Simulation summary

We ran DD-RSH-CAM on a lead substitutional on silicon (PbSi) in β-Si<sub>3</sub>N<sub>4</sub> (remark: this charge state isn't settled) and found that its distance from the Pb atom to its nearest neighbour, N (charge +1) is 2.01 Å, its displacement of the Pb atom from the lattice site (charge +1) is 0.15 Å, its distance from the Pb atom to its nearest neighbour, N (charge 0) is 2.03 Å, its displacement of the Pb atom from the lattice site (charge 0) is 0.10 Å, its distance from the Pb atom to its nearest neighbour, N (charge -2) is 2.21 Å and its displacement of the Pb atom from the lattice site (charge -2) is 1.91 Å.